We ran r2SCAN on a neutral Sc vacancy (8-fold site) in Sc5As3 in P63/mcm (48-atom cell) and found that its electronic DOS in a window of about ±0.4 eV centered on the Fermi energy is 0.691 states/eV per atom.
When tetragonal YCoSb2 in No. 129 is calculated with BEEF-vdW, the electronic DOS in a window of about ±0.4 eV centered on the Fermi energy is 0.565 states/eV per atom, the near-E_F spin polarization is -1.47 % and the maximum local spin moment is 0.799 μB.
When a neutral tungsten vacancy in tetragonal Ti2WCo in No. 123 (32-atom cell) is calculated with r2SCAN, the electronic DOS in a window of about ±0.4 eV centered on the Fermi energy is 0.871 states/eV per atom, the near-E_F spin polarization is 6.93 %, the total spin magnetic moment of the cell is 2.742 μB and the maximum local spin moment is 1.303 μB.
We ran HSEsol on FeN2 in Pnnm and found that its electronic DOS in a window of about ±0.4 eV centered on the Fermi energy is 0.168 states/eV per atom.
When tetragonal CeMnSi in No. 129 is calculated with r2SCAN+SOC, the electronic DOS in a window of about ±0.4 eV centered on the Fermi energy is 1.740 states/eV per atom.
We ran HISS on a neutral C interstitial in CoNi2Sb in P4/mmm (32-atom cell) and found that its electronic DOS in a window of about ±0.4 eV centered on the Fermi energy is 0.360 states/eV per atom.
We ran SOGGA on orthorhombic ZrV2N4 in No. 63 and found that its electronic DOS in a window of about ±0.4 eV centered on the Fermi energy is 0.539 states/eV per atom.
When a cadmium-on-aluminum substitution (site 1 of 6) in trigonal RuCu3Al6 in No. 156 (1 in 18) is calculated with HSE06, the electronic DOS in a window of about ±0.4 eV centered on the Fermi energy is 0.185 states/eV per atom.
When Ta substituting for Sc (14-fold site) in Mg5Sc3 in Cmmm (1 in 12) is calculated with r2SCAN+rVV10, the electronic DOS in a window of about ±0.4 eV centered on the Fermi energy is 0.763 states/eV per atom.
When the neutral calcium self-interstitial in tetragonal Ca4MgAg in No. 123 (24-atom cell) is calculated with LDA, the electronic DOS in a window of about ±0.4 eV centered on the Fermi energy is 0.886 states/eV per atom.
When monoclinic HfZr2TiSe8 in No. 12 is calculated with LDA, the electronic DOS in a window of about ±0.4 eV centered on the Fermi energy is 0.187 states/eV per atom.
We ran HSE06 on a germanium-on-silicon substitution (site 2 of 4) in monoclinic Pd3NiSi4 in No. 6 (1 in 16) and found that its electronic DOS in a window of about ±0.4 eV centered on the Fermi energy is 0.229 states/eV per atom.
We ran r2SCAN on a sodium-on-niobium substitution in trigonal NbS in No. 164 (1 in 18) and found that its electronic DOS in a window of about ±0.4 eV centered on the Fermi energy is 0.545 states/eV per atom.
We ran BEEF-vdW on an iridium-on-platinum substitution (next to 4 Pt and 8 W) in orthorhombic WPt in No. 38 (1 in 18) and found that its electronic DOS in a window of about ±0.4 eV centered on the Fermi energy is 0.611 states/eV per atom.
We ran r2SCAN+rVV10+SOC on Ga substituting for B in HfB12 in Fm-3m (8.33% Ga) and found that its electronic DOS in a window of about ±0.4 eV centered on the Fermi energy is 0.115 states/eV per atom.
We ran r2SCAN+D3(BJ)-ATM on Au substituting for Tl in YPdTl in P31m (1 in 9) and found that its electronic DOS in a window of about ±0.4 eV centered on the Fermi energy is 0.587 states/eV per atom.
When Co substituting for Au in A15 V3Au in Pm-3n (1 in 8) is calculated with r2SCAN, the electronic DOS in a window of about ±0.4 eV centered on the Fermi energy is 1.308 states/eV per atom.
When hexagonal NbMoSe2Te2 in No. 187 is calculated with rev-vdW-DF2, the electronic DOS in a window of about ±0.4 eV centered on the Fermi energy is 0.613 states/eV per atom.
When monoclinic Co3NiCu10 in No. 5 is calculated with HSE06, the electronic DOS in a window of about ±0.4 eV centered on the Fermi energy is 0.271 states/eV per atom, the near-E_F spin polarization is -14.67 % and the maximum local spin moment is 1.976 μB.
When a neutral silver-on-indium antisite (site 1 of 2) in hexagonal AgIn in No. 191 (36-atom cell) is calculated with PBEsol, the electronic DOS in a window of about ±0.4 eV centered on the Fermi energy is 0.349 states/eV per atom.
We ran r2SCAN+rVV10 on monoclinic Ge5Te6 in No. 12 and found that its electronic DOS in a window of about ±0.4 eV centered on the Fermi energy is 0.439 states/eV per atom.
When TiIrCoAl in F-43m is calculated with BEEF-vdW, the electronic DOS in a window of about ±0.4 eV centered on the Fermi energy is 0.442 states/eV per atom and the maximum local spin moment is 0.988 μB.
When an indium-on-aluminum substitution (next to 4 Ag and 8 Al) in tetragonal NiAgAl3 in No. 107 (1 in 15) is calculated with SG4, the electronic DOS in a window of about ±0.4 eV centered on the Fermi energy is 0.421 states/eV per atom.
We ran r2SCAN+SOC on Pt substituting for Ag (next to 8 Ca) in Ca6IrAg5 in C2/m (1 in 15) and found that its electronic DOS in a window of about ±0.4 eV centered on the Fermi energy is 0.524 states/eV per atom.